Simulation summary

Fe2MnNi3 [P4/mmm, tetragonal]
functional: GGA-PBEsol
total magnetic moment per atom: 1.8 μB per atom

Mn5Pb [Cmmm, orthorhombic]
functional: GGA-PBEsol
total magnetic moment per atom: 0.5 μB per atom

BaMnAs [P4/nmm]
functional: BEEF-vdW
total magnetic moment per atom: 0.6 μB per atom

PtPd3Mn4 [I4/mmm]
functional: HSE06
total magnetic moment per atom: 0.0 μB per atom

Au4Pt2Rh3 [Fmm2, orthorhombic]
functional: GGA-PBEsol
total magnetic moment per atom: 0.2 μB per atom

BaF6Mo [R-3m, rhombohedral]
functional: optB86b-vdW
total magnetic moment per atom: 0.2 μB per atom

MnRh2Ga [Fm-3m], -0.75% uniaxial strain along [001]
functional: HSEsol
total magnetic moment per atom: 1.2 μB per atom

O6RuSrTe [P312, trigonal], pressure: 10 GPa
functional: r²SCAN
total magnetic moment per atom: 0.2 μB per atom

CoCu8 [I4/mmm, tetragonal], cell parameters taken from Cu8Al
functional: HSE06
total magnetic moment per atom: 0.2 μB per atom

Cs2KMoBrF5 [I4mm], +3% biaxial strain in the (001) plane
functional: GAM
total magnetic moment per atom: 0.3 μB per atom

Cu3GaTi2 [P4/mmm, tetragonal]
functional: GGA-PBEsol
total magnetic moment per atom: 0.1 μB per atom

I6VZr [P-31m, trigonal]
functional: mBEEF
remark: not the ground state
total magnetic moment per atom: 0.4 μB per atom

Co2CuO4Sr [P4/mmm, tetragonal]
functional: r²SCAN
total magnetic moment per atom: 0.8 μB per atom

AsFe5 [Cmmm, orthorhombic]
functional: rMS-RPBEl
total magnetic moment per atom: 1.9 μB per atom

O6TiV3 [R3, rhombohedral]
functional: GGA-PBEsol
total magnetic moment per atom: 0.3 μB per atom

FeInPt2 [P4/mmm, tetragonal]
functional: LDA (VWN)
remark: not the ground state
total magnetic moment per atom: 0.8 μB per atom

F6MnTi [P-1, triclinic]
functional: MS1
total magnetic moment per atom: 0.0 μB per atom

CrRu2V [P4/mmm, tetragonal]
functional: WC
total magnetic moment per atom: 0.6 μB per atom

cubic perovskite F3RbV
functional: r²SCAN
total magnetic moment per atom: 0.0 μB per atom

Fe8Co2SnSi [I4/mmm]
functional: LDA
total magnetic moment per atom: 1.7 μB per atom

MnAlPb [I4mm]
functional: WC
total magnetic moment per atom: 1.0 μB per atom

DyMn2Si2 [I4/mmm, tetragonal]
functional: LDA+U
remark: doubtful: the cell isn't fully relaxed
total magnetic moment per atom: 1.5 μB per atom
expt.: saturation moment per atom 1.31 μB (ThCr2Si2 type, powder, 4.2 K, at 20 kOe, Faraday method)

TaCo2Ga [Fm-3m]
functional: WC
total magnetic moment per atom: 0.5 μB per atom

Co6Ge2Si [P-62m, hexagonal]
functional: optB88-vdW
total magnetic moment per atom: 0.6 μB per atom